Computed values

With SOGGA, we obtain for Hf4Si2CP [P-3m1] a formation energy per atom of -0.88 eV atom⁻¹.